Calculated properties

At the r²SCAN level, TiRhAu2 (space group No. 129) shows an imaginary part of the interband dielectric function at 0.5 eV of 30, an imaginary part of the interband dielectric function at 0.75 eV of 34, an imaginary part of the interband dielectric function at 1 eV of 29, an imaginary part of the interband dielectric function at 1.25 eV of 31, an imaginary part of the interband dielectric function at 1.5 eV of 33 and an imaginary part of the interband dielectric function at 2 eV of 27. According to r2SCAN shifted to the HSE06 gap, GdYbS3 (space group No. 63) has a calculated absorption onset relative to the band gap of 0.08 eV, a photon energy hν at the 10 per micron onset of direct absorption of 1.85 eV, an α at 589 nm (direct transitions only) of 59 per μm and an ideal PCE at 0.5 μm absorber thickness (direct transitions only) of 26.9 %. At the r²SCAN level, ErCo9Si2 (space group No. 141) shows a number of electrons in occupied 5d states per Er atom of 2.3, an occupied Er 5d band center relative to the Fermi level of -2.84 eV, a number of electrons in occupied 3d states per Co atom of 7.8, an occupied Co 3d band center relative to the Fermi level of -2.55 eV, a number of electrons in occupied 3p states per Si atom of 3.2 and an occupied Si 3p band center relative to the Fermi level of -4.81 eV. At the r2SCAN+rVV10 level, Cs2PdBi2 (space group No. 63) shows a compression modulus of 17 GPa.